lithium silver antimonide Li2AgSb [F-43m] by DD-r²SCANH with spin-orbit coupling => excess of the least direct gap over the band gap by DD-r2SCANH 0.00 eV
As2BaGeO8 [C2/m] by r²SCAN with independent particles and HSE06's gap => electronic permittivity by independent particles 3.05, Abbe number 52.7, spread of the onset of absorption between polarisations 1.00 eV, absorption coefficient at 589 nm 0.00 per μm
rubidium thallium bromide RbTl3Br4 [Pm-3m] by DFT (r2SCAN) => calculated band gap 2.6 eV
lithium palladium gallium germanide LiPdGaGe [Pbam], wavelength: 800, thickness: 10 by DFT (r2SCAN) => least plasma energy over polarisations 2.73 eV, ratio of the second-greatest to the greatest of the three principal plasma energies 0.91, lightness L* 85, redness a* 0.00, yellowness b* 4, chroma C* 4
RbLuSn2O6 [C2/m] by r²SCAN+rVV10 => calculated band gap 2.9 eV
PaAu2In [Fm-3m] by linear response in PBEsol => electron-phonon coupling λ 0.20
scandium aluminum hydride Sc3AlH [Pm-3m] by DFT (r2SCAN) => volume 17 Å³/atom
NaPb2SbTe4 [Cmmm] by r²SCAN+rVV10 => net magnetic moment 0.0 μB/atom
AlTi3N2 [P63/mmc] by DFT (r2SCAN) => volume 12 Å³/atom
O17P8 [Pm] by DFT (r2SCAN) => formation energy -1.9 eV/atom
Na-Bi compound NaBi [P4/mmm] by r²SCAN, from the optical spectrum => plasma energy of the free electrons 7.54 eV
HfTi2Os3 [P4/mmm] by phonons alone in r²SCAN, at 300 K => mean free path of electrons at 300 K in r2SCAN 58.3 nm
Li3BN2 [C2/m] by r²SCAN+rVV10 => density 1.81 g/cm³, cohesive energy 4.42 eV/atom; vs measured: Li3BN2 (α, tetragonal, P42212): density 1.747 g/cm³ (calculated from X-ray cell)
Cs2Au2Cl5 [I-42m] by DFT (r2SCAN) => ratio of the highest to the middle plasma frequency in r2SCAN 13.8
AlNaS4Si [I-4] by an optimally tuned hybrid (PBE-based) => calculated excess of the least direct gap over the band gap, by the optimally tuned hybrid 0.02 eV, tuned share of exact exchange at short range 36.0 %, spread of the Wannier function that it's tuned on 1.93 Å²
B1 zinc oxide by hybrid DFT (HSE06) => formation energy -1.4 eV/atom; vs measured: ZnO (hexagonal, P63mc): formation enthalpy -348 kJ/mol (293 K)
Cs2SrCl4 [I4/mmm] by hybrid DFT (HSE06) => calculated least direct gap 6.33 eV
calcium cobalt germanide CaCoGe2 [Cmcm] by DFT-PBEsol => formation energy -0.5 eV/atom
AgGaSeTe [Pna2_1] by r²SCAN+rVV10 => hole mass in the heaviest direction 1.20 mₑ, holes' distance to the next band at their edge 0.17 eV, electrons' least distance to the next band, among the states near their edge 0.69 eV, holes' least distance to the next band, among the states near their edge 0.09 eV, distance from the electrons' edge to the other spin's 0.00 eV, distance from the holes' edge to the other spin's 0.00 eV
potassium nickel phosphide K2NiP [P2_1/m] by r²SCAN+rVV10 (remark: the magnetic order is undecided) => largest atomic moment 0.24 μB, magnetisation 0.00 T, size of the spin polarisation at Fermi level 0.0 %, lead of parallel spins over the best other order -1.8 meV per magnetic atom
barium molybdenum arsenide Ba2Mo3As3 [P-6m2] by r²SCAN+rVV10 => density 6.83 g/cm³, energy above competing phases -57 meV/atom, cohesive energy 4.76 eV/atom, states at Fermi level 0.12 per eV per atom
AsGe2Hf3Rh3 [P-62m] by DFT (r2SCAN) => density 12.04 g/cm³, cohesive energy 6.05 eV/atom, states at Fermi level 0.491 per eV per atom
Al3Ga2Sb4Si [C2] by DFT (r2SCAN) => calculated band gap 0.0 eV
calcium zinc silicide CaZnSi [P6_3/mmc] by DFT-PBEsol => logarithmic mean energy of the phonons that couple 15.6 meV, product of λ and the phonons' mean square energy 76 meV²